Simulation summary

- FePt4Ni4 (space group I4/mmm), (100) surface, 7.8 Å film: mBEEF near-Fermi-level density of states (DOS, window half-width ≈ 0.2 eV) 0.585 states/eV per atom, spin polarization near the Fermi level -27.32 %, maximum local spin moment 3.263 Bohr magnetons
- VNbSi (space group Pnma, #62): DFT (PBEsol) V/N 14.4 A^3/atom
- Cu2TeBr6 (space group R-3, #148), 2D form, 2-layer slab: r²SCAN+D3(BJ) m_e* 0.44 mₑ
- CaPd3S4 (space group Pm-3n), neutral Pd vacancy, 32-atom cell, from the pure elements: r2SCAN meta-GGA formation energy 2.61 eV
- GaSc3N (space group Pm-3m, #221), neutral antisite nitrogen on the gallium sublattice (N(Ga)), simulation box of 35 atoms: BEEF-vdW near-Fermi-level density of states (DOS, window half-width ≈ 0.4 eV) 0.577 states/eV per atom
- Sr2AgZn (space group Amm2), (010) surface, 6.8 Å film: PET-OMAD-S (machine-learned potential) surface energy per unit area 0.52 J/m²
- Hf2RuSi2 (space group C2/m), neutral Hf vacancy (16-fold site), 30-atom cell: SOGGA near-Fermi-level density of states (DOS, window half-width ≈ 0.4 eV) 0.527 states/eV per atom
- Al2Mg2S3Te2 (space group P-3m1, #164), 2D form, 2-layer slab: r²SCAN+rVV10 valence band maximum below the vacuum level 5.55 eV
- NiFe2W (space group P4/mmm, #123), substitutional aluminum on the iron site (Al(Fe)), site fraction 1/16: DFT (PBEsol) ΔE_sub -0.20 eV
- CuGaTe2 (copper gallium telluride) (space group P3m1, #156): PBEsol+D3(BJ) calculated band-gap energy 0.00 eV; vs experiment: CuGaTe2 (chalcopyrite, I-42d): band gap 1.2 eV (300 K)
- Co2CuSrF8 (space group Cmmm, #65): r2SCAN meta-GGA (remark: doubtful: it includes the strain energy of another functional's geometry) heat of formation -2.57 eV atom⁻¹
- Zr5Ge3N (space group P6_3/mcm, #193), substitutional hafnium on the zirconium site (Hf(Zr)) (8-fold site), x_Hf = 10%: r²SCAN+SOC near-Fermi-level density of states (DOS, window half-width ≈ 0.4 eV) 0.425 states/eV per atom